First-principles data

GGA-PBEsol gives In2SiGeO7 (space group Cm) a calculated energy band gap of 2.5 eV. LDA gives a film with its surfaces parallel to the (10-10) planes of Zr (approximately 11 Å thick, with Ti on the outermost Zr sites) a calculated energy band gap of 0.0 eV. Measurements on bulk InN (P63mc) find a band gap of 0.7 eV (approximate). GGA-PBEsol gives rock-salt InN(110) surface (21.4 Å slab) a calculated energy band gap of 0.0 eV. PBEsol0 predicts that BaSrScNbO6 (space group P4/nmm) has a calculated energy band gap of 2.7 eV.